gas-phase dissociation Al(iBu)3⁻ → Al(iBu)2⁻ + iBu by ωB97M-V//ωB97X-D3(BJ) (remark: not checked against measurements; the ion is at best metastable) -> dissociation energy at 0 K 2.36 eV
anion bond dissociation (TiCl⁻ → Cl + Ti⁻, gas phase) by ωB97M-V//ωB97X-D3(BJ) (remark: not checked against measurements) -> dissociation energy at 0 K 5.44 eV
SiHF2Br⁻(g) → SiF2Br(g) + H⁻(g) by ωB97M-V//ωB97X-D3(BJ) (remark: not checked against measurements) -> dissociation energy at 0 K 3.41 eV
reaction GeClBr3⁺(g) → GeClBr2(g) + Br⁺(g) by ωB97M-V//ωB97X-D3(BJ) (remark: not checked against measurements) -> dissociation energy at 0 K 4.33 eV